DFT results

At the r2SCAN+rVV10 level, Y$_{6}$Te$_{5}$Se (C2/m, No. 12) shows a reflectivity at 450 nm of 15 %, a reflectivity at 550 nm of 29 %, a reflectivity at 633 nm of 46 % and a reflectivity at 650 nm of 49 %.

At the r2SCAN meta-GGA level, Sr2MgPtO6 (Fm-3m) shows a reflectivity at 450 nm of 6 %, a reflectivity at 550 nm of 5 %, a reflectivity at 633 nm of 14 % and a reflectivity at 650 nm of 15 %.

According to r2SCAN meta-GGA, MnPd2Cu (I4/mmm) has a reflectivity at 450 nm of 65 %, a reflectivity at 550 nm of 62 %, a reflectivity at 633 nm of 62 % and a reflectivity at 650 nm of 61 %.

At the r2SCAN meta-GGA level, PrPtSn (Pnma) shows a reflectivity at 450 nm of 41 %, a reflectivity at 550 nm of 41 %, a reflectivity at 633 nm of 47 % and a reflectivity at 650 nm of 49 %.

At the r2SCAN meta-GGA level, La$_{3}$Ir$_{2}$O (C2/c, No. 15) shows a reflectivity at 450 nm of 45 %, a reflectivity at 550 nm of 41 %, a reflectivity at 633 nm of 45 % and a reflectivity at 650 nm of 46 %.

According to r2SCAN meta-GGA, Sc$_{2}$RhZn$_{16}$ (R3m, No. 160) has a reflectivity at 450 nm of 55 %, a reflectivity at 550 nm of 55 %, a reflectivity at 633 nm of 56 % and a reflectivity at 650 nm of 56 %.

According to r2SCAN meta-GGA, ordered HfGe$_{0.5}$Si$_{0.5}$ (Amm2, No. 38) has a reflectivity at 450 nm of 47 %, a reflectivity at 550 nm of 48 %, a reflectivity at 633 nm of 50 % and a reflectivity at 650 nm of 51 %.

At the r2SCAN meta-GGA level, Lu$_{2}$CTe (P6$_{3}$/mmc, No. 194) shows a reflectivity at 450 nm of 34 %, a reflectivity at 550 nm of 36 %, a reflectivity at 633 nm of 37 % and a reflectivity at 650 nm of 37 %.

At the r2SCAN meta-GGA level, Ta$_{2}$GaC (R3m, No. 160) shows a reflectivity at 450 nm of 46 %, a reflectivity at 550 nm of 47 %, a reflectivity at 633 nm of 51 % and a reflectivity at 650 nm of 53 %.

At the r2SCAN+rVV10 level, Fr$_{2}$NaI (P4/mmm, No. 123) shows a reflectivity at 450 nm of 10 %, a reflectivity at 550 nm of 31 %, a reflectivity at 633 nm of 45 % and a reflectivity at 650 nm of 48 %.

At the r2SCAN meta-GGA level, NdOs4As12 (Im-3) shows a reflectivity at 450 nm of 46 %, a reflectivity at 550 nm of 43 %, a reflectivity at 633 nm of 44 % and a reflectivity at 650 nm of 44 %.

At the r2SCAN meta-GGA level, Y$_{3}$ScCu$_{4}$ (P4/mmm, No. 123) shows a reflectivity at 450 nm of 33 %, a reflectivity at 550 nm of 40 %, a reflectivity at 633 nm of 47 % and a reflectivity at 650 nm of 51 %.

At the r2SCAN meta-GGA level, La$_{2}$Pd$_{2}$Si$_{3}$ (Cmcm, No. 63) shows a reflectivity at 450 nm of 48 %, a reflectivity at 550 nm of 48 %, a reflectivity at 633 nm of 48 % and a reflectivity at 650 nm of 48 %.

At the r2SCAN meta-GGA level, TaRu (Cmmm, No. 65) shows a reflectivity at 450 nm of 54 %, a reflectivity at 550 nm of 53 %, a reflectivity at 633 nm of 54 % and a reflectivity at 650 nm of 54 %.

According to r2SCAN meta-GGA, Sr$_{2}$ScPt$_{4}$Si$_{3}$ (P$\bar{4}$m2, No. 115) has a reflectivity at 450 nm of 41 %, a reflectivity at 550 nm of 43 %, a reflectivity at 633 nm of 45 % and a reflectivity at 650 nm of 46 %.

According to r2SCAN meta-GGA, Ca$_{2}$Rh (C2/m, No. 12) has a reflectivity at 450 nm of 46 %, a reflectivity at 550 nm of 48 %, a reflectivity at 633 nm of 52 % and a reflectivity at 650 nm of 52 %.

According to r2SCAN meta-GGA, CaLa$_{5}$Pt$_{6}$ (Immm, No. 71) has a reflectivity at 450 nm of 45 %, a reflectivity at 550 nm of 48 %, a reflectivity at 633 nm of 49 % and a reflectivity at 650 nm of 48 %.

At the r2SCAN meta-GGA level, Heusler Ru$_{2}$TiAl (Fm$\bar{3}$m, No. 225) shows a reflectivity at 450 nm of 50 %, a reflectivity at 550 nm of 50 %, a reflectivity at 633 nm of 48 % and a reflectivity at 650 nm of 47 %.

According to r2SCAN meta-GGA, ZrNbSi (P4/nmm) has a reflectivity at 450 nm of 53 %, a reflectivity at 550 nm of 51 %, a reflectivity at 633 nm of 51 % and a reflectivity at 650 nm of 52 %.

According to r2SCAN+rVV10, La$_{6}$As$_{2}$P$_{3}$Se (C2/m, No. 12) has a reflectivity at 450 nm of 30 %, a reflectivity at 550 nm of 30 %, a reflectivity at 633 nm of 32 % and a reflectivity at 650 nm of 32 %.

At the r2SCAN meta-GGA level, ScMn$_{2}$B$_{2}$ (I4/mmm, No. 139) shows a reflectivity at 450 nm of 57 %, a reflectivity at 550 nm of 57 %, a reflectivity at 633 nm of 54 % and a reflectivity at 650 nm of 54 %.

At the r2SCAN meta-GGA level, Sc3Hf2Cu3 (Immm) shows a reflectivity at 450 nm of 41 %, a reflectivity at 550 nm of 48 %, a reflectivity at 633 nm of 52 % and a reflectivity at 650 nm of 53 %.

At the r2SCAN meta-GGA level, Ti$_{5}$TaNb$_{2}$ (Cm, No. 8) shows a reflectivity at 450 nm of 54 %, a reflectivity at 550 nm of 53 %, a reflectivity at 633 nm of 54 % and a reflectivity at 650 nm of 55 %.

According to r2SCAN meta-GGA, Sc$_{6}$NiSe$_{2}$ (P$\bar{6}$2m, No. 189) has a reflectivity at 450 nm of 42 %, a reflectivity at 550 nm of 46 %, a reflectivity at 633 nm of 51 % and a reflectivity at 650 nm of 52 %.